formula  space group  theory  volume per atom [Å³ per atom]
monoclinic Sr8PdGa2  C2/m, #12  r2SCAN+rVV10  42